Computed values

When the gas-phase electron-impact dissociative ionization TiCl₂(NH₂) + e⁻ → NH₂⁺ + TiCl₂ + 2e⁻ is calculated with r2SCAN-D4//ωB97X-D3(BJ) (remark: not checked against measurements), the thermochemical onset at 0 K is 15.00 eV.

We ran rev-vdW-DF2//r2SCAN+rVV10 on the reaction Cl* + H* → HCl(g) (recombinative desorption) at neighbouring atoms of two dimers in one row (Si-Cl and Si-H) on otherwise clean Si(001)-2×1 (2.36 nm² cell) (remark: r2SCAN+rVV10 missed its lab check on barriers; no saddle was found) and found that its activation energy is 2.35 eV.

When the reaction Ni(OiPr)2* → Ni vacancy + Ni(OiPr)2(g) at a top Ni atom (originally bonded to 5 Cl) on NiCl₂(101̄4) surface (1.44 nm^2 surface supercell) is calculated with r2SCAN+rVV10 (remark: not checked against measurements), the etch product desorption energy is 3.55 eV.

When the reaction Si-O + HBr → Si-Br + H-O of one molecule with one Si-O bond in amorphous-phase Si₂N₂O (at the product geometry following scission of a representative 1.63 Å bond in a 135° Si–O–Si linkage, attacked Si originally attached to 2 O and 2 N, leaving-group O to 2 Si) is calculated with r2SCAN+rVV10 (remark: a learned potential made the glass), the r(Si_attacked–O_leaving) is 2.98 angstrom, the r(Si_attacked–Br_molecule) is 2.16 angstrom, the d(Br_molecule–H_transferred) is 3.16 angstrom and the distance between the leaving O and the transferred H is 0.98 angstrom.

We ran HSE06-D3//r2SCAN+rVV10 on HNMe2 adsorbed on Si0.5Ge0.5(100)-(2×1), with one Cl on each dimer atom (coverage 0.82 × 10¹⁴ cm⁻², molecular state) (remark: not checked against measurements; one random arrangement of the alloy; a bond of the surface opens) and found that its E_ads (negative for stable adsorption) is -0.55 eV.

When polar orthorhombic (Pca21) Hf0.5Zr0.5O2 with Si on 3.12% of the cation sites (stress-free, one quasi-random Zr16Hf15SiO64 cell) is calculated with GGA-PBEsol (remark: not checked against measurements), the Hill-averaged bulk modulus is 210 GPa and the Hill-averaged shear modulus is 104 GPa.

When the Fe_Zr defect in m-zirconium dioxide (charge +1, spin 5/2, about C1 symmetry, nucleus: O with 1 Fe at 1.80 Å and 2 Zr at 2.17 to 2.21 Å, 1.8 Å from the atom with the most spin) is calculated with PBEsol on HSE06 geometries (remark: not a gapped ground state in this method), the ¹⁷O isotropic hyperfine coupling constant is -4.01 MHz, the A_dip(¹⁷O) (A∥ = A_iso + 2A_dip) is -4.52 MHz, the e²qQ/h for ¹⁷O is -3.41 MHz and the net spin within the atom's Voronoi cell is 0.231 electrons.

When a shorted capacitor of tetragonal (P4mm) PbTiO3 (001) between Pt(001) electrodes (9 cation planes thick, ending in PbO, fcc Pt strained to fit the film, abrupt single-domain model) is calculated with LDA on r2SCAN+rVV10 geometries (remark: not checked against measurements; the film is so thin that its interfaces distort its middle), the internal electric field along the film normal (positive along the polarization) is -1.6 MV/cm.

When the reaction CaBr₂(g) + e⁻ → CaBr⁺(g) + Br(g) + 2e⁻ is calculated with r2SCAN-D4//ωB97X-D3(BJ) (remark: not checked against measurements), the thermochemical onset at 0 K is 10.31 eV.

We ran HSE on a Si dangling bond (backed by three Si) near the interface of HfO2 on Si(001) (0.7 Å into the Si from interface 2, the lower (001) face of Si against HfO2, total charge 0, reaction: Si• + H2O → Si-OH + H) (remark: one path at one site in one model; the molecule starts bonded to another atom; the released atom ends up bonded, not free; an end point may not be fully relaxed; more than one step, with one saddle converged; not checked against measurements) and found that its ETS − EIS is 0.31 eV.

When the surface reaction CH₃Cl_ads → CH₃_ads + Cl_ads on NiSi(111), Ni/Si termination is calculated with rev-vdW-DF2 (remark: this method missed its lab check), the reaction barrier measured from the adsorbed reactant is 0.48 eV and the transition-state energy relative to the gas-phase reactant is 0.08 eV.

We ran detailed balance with unit sticking on rev-vdW-DF2 on Rh(acac)(CO)2 adsorbed on Rh(111) (acac: acetylacetonate) (remark: this method missed its lab check on binding energies) and found that its log10 of the desorption rate constant in s⁻¹ at 200 °C is -15.3, its log10 of the desorption rate constant in s⁻¹ at 300 °C is -9.3 and its log10 of the desorption rate constant in s⁻¹ at 400 °C is -5.0.

We ran r2SCAN+rVV10 on one Ne atom in amorphous SiO2 of ordinary density, built by bond switching (at one cell's lowest site, centred 3.09 Å from the nearest atom of the undisturbed glass, closest contact Ne to O 3.09 Å, at rest) (remark: the glass is a bond-switching model) and found that its Ne Bader charge is -0.01 e, its max. glass-atom displacement is 0.02 angstrom and its strain energy stored in the glass is 0.00 eV.

We ran ωB97M-V//r2SCAN+rVV10 on the reaction Hf(SCH3)* + Cl* + CH3SH(g) → Hf(SCH3)2* + HCl(g) at a top Hf atom (originally bonded to 4 O and 3 Cl) on chlorinated monoclinic HfO2(-111), with 9.2 Cl per nm² (1.31 nm² cell) (remark: not checked against measurements; includes the strain of a crowded layer; may include a rearrangement of the surface) and found that its energy of reaction for ligand uptake is 0.23 eV.

We ran LAK with a full core hole on r2SCAN geometries on an O atom (neighbours Ga at 1.85 Å (which has 4 O), Ga at 1.87 Å (4 O), Zn at 2.14 Å (3 O), Zn at 2.31 Å (4 O); 2.53 Å from the defect) at an O vacancy (charge 0; the missing O was bonded to 1 Ga and 3 Zn; nearest metals Zn at 1.4 Å, Ga at 1.6 Å, Zn at 2.0 Å, Zn at 2.0 Å and Ga at 3.1 Å) in amorphous 1:3:2 indium-gallium-zinc oxide (spectrum broadened by 1 eV, photon energies calibrated using the experimental ZnO peak) (remark: such values missed their lab check; a learned potential made the glass) and found that its photon energy at which the O K-edge absorption cross section first reaches 0.25 Mb is 532.80 eV, its intensity-weighted mean energy of the O K-edge absorption (528–548 eV) is 538.41 eV, its position of the 1st of 2 absorption peaks at the O K edge is 535.2 eV and its energy position of oxygen K-edge XANES peak 2 of 2 is 546.9 eV.

We ran r²SCAN on an O vacancy in amorphous In-Ga oxide (In:Ga = 3:1) (mean over O sites bonded to 2 In + 2 Ga) (remark: a learned potential made the glass; not checked against measurements) and found that its energy referenced to the average over O sites, charge +2 is 0.04 eV.